Calculated properties

Compound  Space group  System  Functional  Remark  Result
half-Heusler ZrPdSn  -  temperature: 300 K  DFT (r2SCAN)  -  upper cut-off frequency enclosing 50% of the integrated spectral thermal conductivity κ(ω) for 100 nm grains 91 cm⁻¹; upper cut-off frequency enclosing 90% of the integrated spectral thermal conductivity κ(ω) for 100 nm grains 163 cm⁻¹
CsGaS<sub>3</sub>  P2<sub>1</sub>/c  -  r²SCAN+rVV10  -  vibrational free energy at 50 K 34 meV atom⁻¹; vibrational free energy at 100 K 28 meV atom⁻¹; vibrational free energy at 200 K 5 meV atom⁻¹; vibrational free energy at 298 K -28 meV atom⁻¹; vibrational free energy at 600 K -171 meV atom⁻¹; vibrational free energy at 1000 K -420 meV atom⁻¹
fingerite (Cu<sub>11</sub>V<sub>6</sub>O<sub>26</sub>)  -  temperature: 600 K  DFT (r2SCAN)  -  frequency ω at which the normalized cumulative κ<sub>L</sub> reaches 50% 44 cm⁻¹; frequency ω at which the normalized cumulative κ<sub>L</sub> reaches 90% 227 cm⁻¹
Dy<sub>4</sub>B<sub>6</sub>O<sub>15</sub>  C2/c  -  DFT (r2SCAN)  -  vibrational free energy at 50 K 103 meV atom⁻¹; vibrational free energy at 100 K 102 meV atom⁻¹; vibrational free energy at 200 K 96 meV atom⁻¹; vibrational free energy at 298 K 84 meV atom⁻¹; vibrational free energy at 600 K 21 meV atom⁻¹; vibrational free energy at 1000 K -113 meV atom⁻¹
KOH  P21/c  -  DFT (r2SCAN)  without LO-TO splitting  highest phonon wavenumber at q = 0 (without LO–TO splitting) 3580 cm⁻¹
ScRhF<sub>6</sub>  R-3  temperature: 600 K  DFT (r2SCAN)  -  frequency ω at which the normalized cumulative κ<sub>L</sub> reaches 50% 69 cm⁻¹; frequency ω at which the normalized cumulative κ<sub>L</sub> reaches 90% 288 cm⁻¹
CaCoP<sub>2</sub>O<sub>7</sub>  P-1  temperature: 300 K  r²SCAN+U  -  lattice thermal conductivity along the a axis within a single 100 nm grain 1.6 W/m·K; b-axis lattice thermal conductivity of a single 100 nm grain 1.8 W/m·K; grain-interior phonon thermal conductivity parallel to c at 100 nm grain size 2.0 W/m·K
ordered TiGa<sub>0.2</sub>Al<sub>0.8</sub>  P4/mmm  -  DFT (r2SCAN)  -  room-temperature resistivity 18.0 μΩ·cm